Crystal & Space group & System & Theory & Remark & Result \\
\hline
fully strained (unrelaxed in-plane) epitaxial Ti layer on Rh(100) & - & - & RPBE & the same calculation in r2SCAN+rVV10 missed its lab check on wetting & energy per atom to add monolayer 1 from the unstrained bulk metal (negative if it wets) -0.62 eV; energy per atom to add monolayer 2 from the unstrained bulk metal -0.01 eV; energy per atom to add monolayer 3 from the unstrained bulk metal 0.03 eV; change in surface energy from the first monolayer, against the bulk metal -1.33 J/m²; binding energy per atom of the first monolayer against free atoms (positive if bound) 5.43 eV; energy per atom to bury the first monolayer under the substrate's top layer -1.06 eV \\
AlH(CH$_{3}$)_ads → Al(CH$_{3}$)_ads + H_ads on aluminum-terminated RuAl(100) & - & - & r2SCAN+rVV10//rev-vdW-DF2 & this method puts whole depositions too far uphill & reaction energy (each species adsorbed separately) 0.99 eV \\
zinc blende AlN co-doped with 25% Ca and 12.5% V on the cation sites & - & relaxed lattice parameters and positions (zero stress), one Al$_{30}$Ca$_{12}$V$_{6}$N$_{48}$ SQS, no configurational averaging & r2SCAN+rVV10 & - & volume per cation site 24.02 Å³ \\
Ir adatom on a pseudomorphic monolayer of Ru on Ir(111) & - & - & DFT (PBEsol) & the same calculation in r2SCAN+rVV10 missed its lab check on metal adatoms; the added element's arrangement is assumed & adsorption energy from the free atom (negative if bound) -7.242 eV \\
low-density amorphous InGaZnO$_{4}$ (5.24 g/cm³) & - & O atom (neighbours Ga at 1.84 Å (which has 4 O), Zn at 1.91 Å (4 O), Zn at 1.97 Å (5 O), In at 2.63 Å (4 O); H at 2.05 Å; 2.05 Å from the defect) at an O vacancy holding one H (charge -1; as H on metal; the missing O was bonded to 1 In, 2 Ga and 1 Zn; nearest metals Zn at 1.6 Å, In at 2.0 Å, Ga at 2.3 Å, In at 3.2 Å and Ga at 3.4 Å) & r2SCAN meta-GGA & not checked against measurements; a learned potential made the glass; it may ionize in a larger cell; metals trap two of the electrons, and in HSE06 such forms are almost never as stable as charge +1; without the cell's charged background, about 0.2 eV higher per unit of positive charge; with the core hole its sign may differ & initial-state O 1s binding-energy shift (relative to its element's mean in the defect-free film) -0.36 eV; initial-state O 1s binding-energy shift (relative to the same atom without the defect) -1.07 eV \\
ZrCo2Si2 & I4/mmm & - & PBEsol + Boltzmann transport & the same calculation in r2SCAN missed its lab check & phonon-limited resistivity at 295 K (along a) 17.3 μΩ cm; phonon-limited resistivity at 295 K (along c) 7.27 μΩ cm; phonon-limited resistivity at 295 K (averaged over directions) 11.9 μΩ cm \\
amorphous Al2O3 with 7.2 OH per nm² & - & reaction [C2H5S2]* + MoO2Cl2 → Cl* + [C2H5S2]MoO2Cl at a full inhibitor layer of 1,2-ethanedithiol (bound by ethanedithiol + OH* → C2H5S2* + H2O; 2.7 per nm²), less one molecule per cell,, 1.11 nm² cell, gas at 10 Pa & transition-state theory on ωB97M-V//r2SCAN+rVV10 & not checked against measurements; one patch of a glass that a learned potential made; the slab has a lower form; with estimated vibrations & Arrhenius activation energy of the reaction from the adsorbed state (400 °C) 0.84 eV; log10 of the rate constant of the reaction from the adsorbed state in s⁻¹ (400 °C) 7.1; log10 of the reverse rate constant in s⁻¹ (400 °C) 8.0; Arrhenius activation energy of desorption of the gaseous product (400 °C) 1.07 eV; log10 of the rate constant of desorption of the gaseous product in s⁻¹ (400 °C) 12.1; log10 of the reaction probability per collision (400 °C) -1.2 \\
amorphous SiO$_{2}$ film surface with an areal OH density of 4.1/nm² & - & tricarbonyl(2,3-dimethylbutadiene)ruthenium adsorbed on a full inhibitor layer of bis(dimethylamino)dimethylsilane (bound by SiMe2(NMe2)2 + H* → SiC4H12N* + C2H7N; 2.1 per nm²), less one molecule per cell,, surface cell area 1.45 nm² & optB88-vdW//r2SCAN+rVV10 & not checked against measurements; one patch of a glass that a learned potential made; the reference layer relaxed to a lower form; the slab has a lower form & molecular adsorption energy (negative if bound) -0.91 eV \\